According to CHGNet 0.3.0+D3(BJ) (machine-learned potential), w-AlN ((10-10) in-plane biaxial strain of -0.8%) has an energy relative to the unstrained cell of 1.086 meV/atom and a mean in-plane stress, positive in tension of -1.954 GPa.

At the MACE-MPA-0 (machine-learned potential) level, Ni3Pd2Pt3Si4 (Pm, monoclinic) (under uniaxial strain of +1% in the [001] direction) shows an energy relative to the unstrained cell of 0.620 meV/atom and a uniaxial stress, positive in tension of 1.474 GPa.

At the GGA-PBEsol level, Sn2Cu3Ag3 (Pmm2, orthorhombic) (+2% biaxial strain parallel to (001), zero out-of-plane strain) (remark: doubtful) shows an energy relative to the unstrained cell of 8.492 meV/atom.

At the GGA-PBEsol level, HfZr3O8 (P-4m2) (+5.4% shear strain between [110] and [001]) shows an energy relative to the unstrained cell of 3.250 meV/atom and a shear stress of 1.786 GPa.

According to SevenNet-0 (machine-learned potential), MnCuSb (I-4m2, tetragonal) (under uniaxial strain of +3% in the [110] direction) has an energy relative to the unstrained cell of 2.565 meV/atom and a uniaxial stress, positive in tension of 1.527 GPa.

According to Stillinger-Weber (force field), ordered Cd0.5Zn0.5S (P3m1, trigonal) ((11-20) in-plane biaxial strain of -3%) has an energy relative to the unstrained cell of 20.01 meV/atom and a mean in-plane stress, positive in tension of -4.987 GPa.

According to MEAM (force field), NiCoMn2 (Pmmm, orthorhombic) ((010) in-plane biaxial strain of +2.4%) has an energy relative to the unstrained cell of 7.846 meV/atom and a mean in-plane stress, positive in tension of 4.361 GPa.

According to GGA-PBE, Rh2O3(II)-type In2O3 (+1.5% biaxial strain parallel to (001), zero out-of-plane strain) has an energy relative to the unstrained cell of 5.739 meV/atom and a mean in-plane stress, positive in tension of 5.044 GPa.

At the MACE-MPA-0 (machine-learned potential) level, Al6ZnAgHf4 (C2/m, monoclinic) (+1.5% shear deformation between [010] and [100]) shows an energy relative to the unstrained cell of 1.015 meV/atom and a shear stress of 1.245 GPa.

According to PET-OMAD-S (machine-learned potential), HfWO4 (P21) (+3.6% uniaxial strain along [100], other dimensions held) has an energy relative to the unstrained cell of 13.60 meV/atom and a uniaxial stress, positive in tension of 11.08 GPa.

According to GGA-PBEsol, ScAlO3 (R32) (+0.5% uniaxial strain along [0001]) has an energy relative to the unstrained cell of 0.176 meV/atom and a uniaxial stress, positive in tension of 1.273 GPa.

At the SevenNet-l3i5 (machine-learned potential) level, α-NiS (P63/mmc, hexagonal) (under uniaxial strain of +1% in the [1-100] direction) shows an energy relative to the unstrained cell of 0.165 meV/atom and a uniaxial stress, positive in tension of 0.377 GPa.

At the GGA-PBEsol level, a nanosheet of ZrPbBr6 (isotropic in-plane strain of -1.5%) shows an energy relative to the unstrained cell of 1.375 meV/atom and a mean in-plane stress, positive in tension of -0.261 N/m.

According to GGA-PBE, Sc3InN4 (Pm-3m) (-2.4% biaxial strain in the (001) plane) has an energy relative to the unstrained cell of 18.00 meV/atom and a mean in-plane stress, positive in tension of -10.47 GPa.

According to DFT-LDA, ordered Hf0.5Zr0.5O2 (Pmmn, orthorhombic) ((001) in-plane biaxial strain of -1.6%) has an energy relative to the unstrained cell of 11.47 meV/atom and a mean in-plane stress, positive in tension of -10.60 GPa.

According to GGA-PBE, a nanosheet of PtS2 (isotropic in-plane strain of +2.4%) has an energy relative to the unstrained cell of 13.91 meV/atom and a mean in-plane stress, positive in tension of 2.475 N/m.

According to SevenNet-0 (machine-learned potential), Zr2SrBaO6 (Amm2, orthorhombic) ((001) in-plane biaxial strain of -0.5%) has an energy relative to the unstrained cell of 0.681 meV/atom and a mean in-plane stress, positive in tension of -1.455 GPa.

At the PET-OMat-S (machine-learned potential) level, TiMoN2 (Cc) (-1.5% biaxial strain in the (100) plane) shows an energy relative to the unstrained cell of 7.788 meV/atom and a mean in-plane stress, positive in tension of -8.574 GPa.

At the SevenNet-0 (machine-learned potential) level, SiP2O7 (P63/m) (+1.5% biaxial strain in the (0001) plane) shows an energy relative to the unstrained cell of 2.208 meV/atom and a mean in-plane stress, positive in tension of 1.967 GPa.

According to DFT-LDA, ordered W0.75Mo0.25O3 (I4mm, tetragonal) (under uniaxial strain of -1% in the [110] direction) has an energy relative to the unstrained cell of 0.970 meV/atom and a uniaxial stress, positive in tension of -2.186 GPa.

At the PET-OMAD-S (machine-learned potential) level, Mg3B5C (Amm2, orthorhombic) ((010) in-plane biaxial strain of -2.4%) shows an energy relative to the unstrained cell of 14.64 meV/atom and a mean in-plane stress, positive in tension of -11.66 GPa.

According to GGA-PBEsol, ordered Si0.5Ge0.25Sn0.25 (Pmm2, orthorhombic) (under uniaxial strain of +1% in the [001] direction) has an energy relative to the unstrained cell of 0.639 meV/atom and a uniaxial stress, positive in tension of 0.866 GPa.

According to PET-OMat-S (machine-learned potential), Ni4GeSi3 (Pm) (+3% biaxial strain in the (001) plane) has an energy relative to the unstrained cell of 14.49 meV/atom and a mean in-plane stress, positive in tension of 5.889 GPa.

At the PET-OMAD-S (machine-learned potential) level, Ta2O5 (Cmmm, orthorhombic) (under uniaxial strain of -3% in the [100] direction) shows an energy relative to the unstrained cell of 9.382 meV/atom and a uniaxial stress, positive in tension of -7.219 GPa.